According to r²SCAN, hexagonal HfWN₂ (P-6m2) has a lattice parameter along the a axis of 2.941 Å, a cell length c of 5.788 Å, a calculated density of 14.95 g cm⁻³, an average distance from each atom to its closest neighbor of 2.184 Å, a minimum distance from N to its nearest neighbors of 2.133 Å and a maximum distance from N to its first-shell neighbors of 2.582 Å.